Simulation summary

Task: estimate the r²SCAN+rVV10 result for Cs6AlSb3 (space group P6_3/mmc).
Answer: shear modulus μ 9 GPa and E 22 GPa

Task: estimate the r2SCAN result for BaNi5Ga3 (space group Cmmm).
Answer: crystallographic density Dx 7.42 g cm⁻³, cohesive energy per atom 4.05 eV atom⁻¹ and total density of states (TDOS) at EF 0.599 per eV per atom

Task: estimate the r2SCAN result for Sr7ZnIr16O48 (space group P31m).
Answer: mean atomic volume 14 Å3/atom

Q: What does r2SCAN give for Fe4GeSi (space group P4/nmm) (remark: the magnetic order is undecided)?
A: The net magnetic moment μ is 1.5 μB/atom.

Task: estimate the r²SCAN+rVV10 result for spinel CdSc2S4.
Answer: E_form -1.8 eV atom⁻¹

Q: What does r2SCAN give for the (01-12) Ca2BiTaO6 surface (space group R3)?
A: The surface energy γ is 1.0 J m-2.

Q: What does r2SCAN give for AcPdTl (space group P-62m)?
A: The bulk modulus B is 70 GPa.

Task: estimate the r²SCAN+rVV10 result for Cs2ZnSe2 (space group C2/m).
Answer: net magnetic moment μ 0.0 μB/atom

Task: estimate the r2SCAN result for Ba12Lu22AgScO48 (space group Pm).
Answer: crystallographic density Dx 8.50 g cm⁻³, E_compound − E_competing phases 61 meV/atom and cohesive energy per atom 6.54 eV atom⁻¹

As measured, Na2MoO4 (Fd-3m) has an optical gap of 4.57 eV (absorption edge from [F(R)hv]^2 plot, UV-Vis diffuse reflectance).
Q: What does HSE06 give for gamma-sodium molybdate?
A: The calculated bandgap is 5.7 eV.

Task: estimate the r²SCAN+rVV10 result for Ag8Hg3RhSn4Te8Se8 (space group C2).
Answer: E_form -0.2 eV atom⁻¹

Q: What does r2SCAN give for LaRuGe (space group Pnma)?
A: The net magnetic moment μ is 0.0 μB/atom.